Calculated properties

At the PBEsol level, the band of the C-C stretch of CH3 bonded to C (mixed with the C-C stretch of CH2 bonded to C and Si; one mode per cell) at the reacting site after the step O-H* + O-Si(nPr)Cl2* → (O)2Si(nPr)Cl* + HCl (earlier: Si(nPr)Cl3 binds at O-H and loses Cl as HCl) on amorphous SiO2 with 4.1 OH per nm² (1.5 nm² cell) (remark: one small patch, and a learned potential made the glass; the product may have lower forms) shows an average length of the bonds undergoing the stretching vibration of 1.522 Å.